First-principles data

bare RuAl(110), C atom (in C14H17Ru; bonded to 3 H and C; one of 2 alike) of reacted Ru(EtCp)2 (split into C14H17Ru (on Al and Ru) and H (on Ru)), coverage 1.00 per nm²
functional: PBEsol ΔSCF on r²SCAN+rVV10 geometries
remark: not checked against measurements; other products may be lower; the hole is probably overscreened in this small cell
core-level C 1s binding-energy shift (relative to C bonded to 3 H and C in gaseous Ru(EtCp)2, after adding the adsorbate-free surface's work function): -0.38 eV

amorphous SiO2 with 4.1 Si-CH3 per nm², C atom (in C4F5; bonded to 3 C) of reacted hexafluorobutadiene (split into C5H3F5 (with CH3 from the slab, with no bond to the surface) and F (on Si)), coverage 0.69 per nm²
functional: r²SCAN ΔSCF on r²SCAN+rVV10 geometries
remark: not checked against measurements; one small patch, and a learned potential made the glass; other products may be lower
core-level C 1s binding-energy shift (relative to C bonded to 2 C and F in gaseous C4F6): -2.71 eV
initial-state part of the C 1s shift (relative to C bonded to 2 C and F in gaseous C4F6): -1.74 eV
final-state (screening) part of the C 1s shift (relative to C bonded to 2 C and F in gaseous C4F6): -0.97 eV

bare W(110), C atom (in C8H10O2Ru; bonded to 3 C and Ru; one of 2 alike) of reacted tricarbonyl(2,3-dimethylbutadiene)ruthenium (split into C8H10O2Ru (on W) and CO (on W)), coverage 0.88 per nm²
functional: RPBE ΔSCF on r²SCAN+rVV10 geometries
remark: not checked against measurements; other products may be lower; a charge-transfer final state, so the main line may lie higher
core-level C 1s binding-energy shift (relative to C bonded to 3 C and Ru in gaseous Ru(dmbd)(CO)3, after adding the adsorbate-free surface's work function): -1.44 eV

hydroxylated monoclinic HfO2(-111) surface (2.3 terminal OH/nm², 2.3 bridging OH/nm²), C atom (in C9H24HfN3O3; bonded to 2 H, N and C; one of 2 alike) of the adsorbed product of the step O-Hf(NEtMe)3* + O3 → O-Hf(NEtMe)2(NMeCHMe-OOOH)* (earlier: Hf(NEtMe)4 binds at O-H and loses NEtMe as HNEtMe), adsorbate coverage of 0.76 per nm²
functional: PBEsol ΔSCF on r²SCAN+rVV10 geometries
remark: not checked against measurements; the product may have lower forms
C 1s BE shift from C with 2 H, N and C as bonded neighbors in TEMAH vapor: -0.10 eV

unpassivated silicon (100) in the p(2×2) tilted-dimer structure, C atom (in C4H10Al; bonded to 3 H and C; one of 2 alike) of reacted AlEt3 (split into C4H10Al (on Si) and C2H5 (on Si)), adsorbate coverage of 0.85 per nm²
functional: r²SCAN ΔSCF on r²SCAN+rVV10 geometries
remark: not checked against measurements; other products may be lower
C 1s binding energy shift relative to C bonded to 3 H and C in gas-phase AlEt3: -0.93 eV
initial-state part of the C 1s shift (relative to C bonded to 3 H and C in gaseous AlEt3): 0.41 eV
final-state (screening) part of the C 1s shift (relative to C bonded to 3 H and C in gaseous AlEt3): -1.34 eV

clean amorphous InGaZnO4, C atom (bonded to 3 H and C) of intact adsorbed acetic acid, adsorbate coverage of 0.86 per nm²
functional: PBEsol ΔSCF on r²SCAN+rVV10 geometries
remark: not checked against measurements; one small patch, and a learned potential made the glass; at best metastable, as a reacted form is lower
chemical shift ΔEb of the carbon 1s binding energy relative to carbon bonded to 3 hydrogen atoms and to carbon in AcOH vapour: -0.57 eV

pristine molybdenum (110) substrate, C atom (bonded to 3 H and C; one of 4 alike) of intact adsorbed Si(OEt)4, adsorbate coverage of 0.89 per nm²
functional: r²SCAN ΔSCF on r²SCAN+rVV10 geometries
remark: not checked against measurements; partly dissociated, with a bond stretched by over 18%; the hole is probably overscreened in this small cell; a charge-transfer final state, so the main line may lie higher
core-level C 1s binding-energy shift (relative to C bonded to 3 H and C in gaseous Si(OEt)4, after adding the adsorbate-free surface's work function): -0.08 eV
final-state (screening) part of the C 1s shift (relative to C bonded to 3 H and C in gaseous Si(OEt)4, after adding the adsorbate-free surface's work function): -1.51 eV

bare Rh(111), C atom (bonded to H, 2 C and Ru; C-C 1.41 to 1.43 Å, C-Ru 2.28 Å; one of 3 alike) of intact adsorbed Ru(EtCp)2, coverage 1.01 per nm²
functional: PBEsol ΔSCF on r²SCAN+rVV10 geometries
remark: not checked against measurements; partly dissociated, with a bond stretched by over 18%
C 1s chemical shift ΔEb against C with H, 2 C and Ru neighbours (the heavy ones at 1.43, 1.43 and 2.18 Å) in Ru(EtCp)2 vapour, corrected by adding the work function of the adsorbate-free substrate: -0.03 eV

hydroxylated w-ZnO(0001) with a bridging OH coverage of 5.6 nm⁻², C atom (in C2F3O2; bonded to 3 F and C) of the adsorbed product of the step OH* + CF3COOH → O2CCF3* + H2O, adsorbate coverage of 0.92 per nm²
functional: PBEsol ΔSCF on r²SCAN+rVV10 geometries
remark: not checked against measurements; the slab has an unscreened polarization field; the product may have lower forms; less sure, as electrons probably drifted into a level that the hole pulls down
chemical shift ΔEb of the carbon 1s binding energy relative to carbon bonded to 3 fluorine atoms and to carbon in CF3COOH vapour: -3.09 eV

β-Si3N4(0001) with 6.0 NH2 and 6.0 NH per nm², C atom (in CH5GaN; bonded to 3 H and Ga) of the adsorbed product of the step N-GaMe2* + NH3 → N-GaMe(NH2)* + CH4 (earlier: GaMe3 binds at N-H and loses Me as CH4), coverage 0.67 per nm²
functional: r²SCAN ΔSCF on r²SCAN+rVV10 geometries
remark: not checked against measurements; the product may have lower forms
C 1s binding energy shift with respect to C bound to 3 H and one Ga in gaseous trimethylgallium: -1.70 eV
initial-state part of the C 1s shift (relative to C bonded to 3 H and Ga in gaseous GaMe3): -0.61 eV
final-state (screening) part of the C 1s shift (relative to C bonded to 3 H and Ga in gaseous GaMe3): -1.09 eV

a-Al2O3 with OH coverage of 7.2 nm⁻², C atom (bonded to 3 H and C; one of 2 alike) of intact adsorbed SiH3(NEt2), adsorbate coverage of 0.90 per nm²
functional: HSE06 ΔSCF on r²SCAN+rVV10 geometries
remark: not checked against measurements; one small patch, and a learned potential made the glass; the surface is metastable, as it has a lower form
core-level C 1s binding-energy shift (relative to C bonded to 3 H and C in gaseous SiH3(NEt2)): -0.27 eV

Ir(111), with a quarter layer of O in fcc hollows (2×2), C atom (in C10H9Ru; bonded to H, 2 C and Ru; one of 9 alike) of the adsorbed product of the step RuCp2 → C10H9Ru* + H* (RuCp2 dissociates at a C-H bond of a ring), coverage 0.98 per nm²
functional: r²SCAN ΔSCF on r²SCAN+rVV10 geometries
remark: not checked against measurements; the product may have lower forms
ΔBE(C 1s) vs. C bonded to H, 2 C and Ru in RuCp2(g) after adding Φ of the adsorbate-free surface: -0.08 eV
initial-state part of the C 1s shift (relative to C bonded to H, 2 C and Ru in gaseous RuCp2, after adding the adsorbate-free surface's work function): 1.72 eV
final-state (screening) part of the C 1s shift (relative to C bonded to H, 2 C and Ru in gaseous RuCp2, after adding the adsorbate-free surface's work function): -1.80 eV

pristine ruthenium (0001) substrate, C atom (in C13H17HfO; bonded to 3 H and C; C-C 1.49 Å) of reacted Hf(MeCp)2Me(OMe) (split into C13H17HfO (on Ru) and CH3 (on Ru)), adsorbate coverage of 0.63 per nm²
functional: r²SCAN ΔSCF on r²SCAN+rVV10 geometries
remark: not checked against measurements; other products may be lower
core-level C 1s binding-energy shift (relative to C bonded to 3 H and C in gaseous Hf(MeCp)2Me(OMe), after adding the adsorbate-free surface's work function): -0.55 eV
initial-state part of the C 1s shift (relative to C bonded to 3 H and C in gaseous Hf(MeCp)2Me(OMe), after adding the adsorbate-free surface's work function): 1.45 eV
final-state (screening) part of the C 1s shift (relative to C bonded to 3 H and C in gaseous Hf(MeCp)2Me(OMe), after adding the adsorbate-free surface's work function): -2.00 eV

cubic diamond (carbon), substitutional Ti dopant, charge 0, atom: C with 3 C at 1.53 Å and 1 Ti at 2.06 Å, 2.1 Å from the defect
functional: PBEsol ΔSCF on r²SCAN geometries
remark: such values missed their lab check
binding-energy shift of the C 1s photoemission peak from its position in the defect-free material: -1.92 eV

clean GaN(10-10), C atom (bonded to 3 H and C) of intact adsorbed acetic acid, adsorbate coverage of 1.01 per nm²
functional: HSE06 ΔSCF on r²SCAN+rVV10 geometries
remark: not checked against measurements; at best metastable, as a reacted form is lower
chemical shift ΔEb of the carbon 1s binding energy relative to carbon bonded to 3 hydrogen atoms and to carbon in AcOH vapour: -2.71 eV

H-terminated Si0.5Ge0.5(100)-(2×1) (one H per dimer atom), C atom (in C2H6N; bonded to 3 H and N; one of 2 alike) of reacted Sn(NMe2)4 (split into C6H18N3Sn (on Ge) and C2H6N (on Si)), adsorbate coverage of 0.82 per nm²
functional: PBEsol ΔSCF on r²SCAN+rVV10 geometries
remark: not checked against measurements; one random arrangement of the alloy; other products may be lower
C 1s binding energy shift with respect to C bound to 3 H and one N in gas-phase TDMASn: -1.24 eV

clean monoclinic ZrO2(-111) surface, C atom (bonded to 3 H and Si; one of 3 alike) of intact adsorbed SiMe3Cl, adsorbate coverage of 0.75 per nm²
functional: r²SCAN ΔSCF on r²SCAN+rVV10 geometries
remark: not checked against measurements; at best metastable, as a reacted form is lower
C 1s core-level shift with respect to C bound to 3 H and Si in gaseous trimethylchlorosilane: 0.01 eV
initial-state part of the C 1s shift (relative to C bonded to 3 H and Si in gaseous SiMe3Cl): 0.85 eV
final-state (screening) part of the C 1s shift (relative to C bonded to 3 H and Si in gaseous SiMe3Cl): -0.84 eV

bare (010) surface of NiSi (space group Pnma, b < a and b < c), C atom (bonded to O and S, and to Si of the surface) of intact adsorbed COS, adsorbate coverage of 0.89 per nm²
functional: r²SCAN ΔSCF on r²SCAN+rVV10 geometries
remark: not checked against measurements; the thin slab distorts; the surface is metastable, as it has a lower form
C 1s BE shift (adsorbate-free surface WF added, ref. C bound to O and S in COS gas): -5.82 eV
initial-state part of the C 1s shift (relative to C bonded to O and S in gaseous COS, after adding the adsorbate-free surface's work function): -0.43 eV
final-state (screening) part of the C 1s shift (relative to C bonded to O and S in gaseous COS, after adding the adsorbate-free surface's work function): -5.39 eV

4H-SiC (P63mc), P on Si's site next to interstitial H, 4H polytype, charge 0, on the Si site with 4 C at 1.89 to 1.90 Å, atom: C with 1 P at 1.84 Å and 3 Si at 1.89 to 1.92 Å, 1.8 Å from the defect
functional: r²SCAN ΔSCF
remark: such values missed their lab check
ΔEB(C 1s) relative to the same site in the perfect lattice: 0.53 eV
C 1s core-level binding energy shift relative to the average over C sites in the perfect crystal: 0.50 eV
C 1s initial-state CLS vs. the equivalent site in defect-free bulk: 0.63 eV
ΔEB(C 1s) due to final-state effects (vs. the same site in the pristine host): -0.10 eV

SiO2 on the {0001} faces of 4H-SiC (structural model 3), C atom (bonded to 4 Si at 1.88 to 2.02 Å; 2.0 Å from the defect's centre; 1.2 Å into the 4H-SiC from the interface at the Si face (0001) of 4H-SiC) at a Si dangling bond (backed by three C) (charge -1; 0.4 Å into the 4H-SiC from the interface at the Si face (0001) of 4H-SiC) in a stack
functional: r²SCAN ΔSCF on HSE06 geometries
remark: atoms' shifts narrowly missed their lab check; one small model of the interface
C 1s binding energy minus its average over interior sites of the 4H-SiC without the defect: -0.56 eV

bare TiN(100), C atom (bonded to 3 H and N; one of 3 alike) of intact adsorbed NMe3, coverage 0.86 per nm²
functional: r²SCAN ΔSCF on r²SCAN+rVV10 geometries
remark: not checked against measurements; the hole is probably overscreened in this small cell
core-level C 1s binding-energy shift (relative to C bonded to 3 H and N in gaseous NMe3, after adding the adsorbate-free surface's work function): -1.46 eV
final-state (screening) part of the C 1s shift (relative to C bonded to 3 H and N in gaseous NMe3, after adding the adsorbate-free surface's work function): -2.27 eV

bare NiAl(110), C atom (bonded to H and 2 O, and to Ni of the surface) of intact adsorbed HCOOH, coverage 1.08 per nm²
functional: RPBE ΔSCF on r²SCAN+rVV10 geometries
remark: not checked against measurements
vacuum-referenced C 1s BE shift (WF of the adsorbate-free surface added) from C coordinated to H and 2 O in HCOOH vapor: -4.71 eV

bare (001) surface of C54-TiSi2, C atom (bonded to O and 2 C) of intact adsorbed hexafluoroacetylacetone (enol), adsorbate coverage of 0.64 per nm²
functional: r²SCAN ΔSCF on r²SCAN+rVV10 geometries
remark: not checked against measurements; the thin slab distorts; the surface is metastable, as it has a lower form
core-level C 1s binding-energy shift (relative to C bonded to O and 2 C in gaseous Hhfac, 1.23, 1.43 and 1.54 Å from its heavy neighbours, after adding the adsorbate-free surface's work function): -4.29 eV
initial-state part of the C 1s shift (relative to C bonded to O and 2 C in gaseous Hhfac, 1.23, 1.43 and 1.54 Å from its heavy neighbours, after adding the adsorbate-free surface's work function): -1.45 eV
final-state (screening) part of the C 1s shift (relative to C bonded to O and 2 C in gaseous Hhfac, 1.23, 1.43 and 1.54 Å from its heavy neighbours, after adding the adsorbate-free surface's work function): -2.84 eV